DFT results

1. Hf(OEt)4 adsorbed on amorphous SiO2 with 4.1 OH per nm², coverage 0.34 per nm², reacted: split into HfC6H15O3 (on O) and C2H5O (on Si), 1 Hf-O bond opened: r²SCAN+rVV10 (remark: this method missed its lab check; one small patch, and a learned potential made the glass; counts from the monomer, though the vapour can be largely dimers; the surface is metastable, as it has a lower form; other products may be lower) reactive adsorption energy from the gas (negative if exothermic) -1.97 eV
2. HCOO/Mo(321), 1.11 nm² surface supercell: RPBE//rev-vdW-DF2 (remark: a forced packing, past saturation) mean formation energy per adsorbate (12.6 per nm², against H2O(g), CH4(g) and H2(g)) 2.28 eV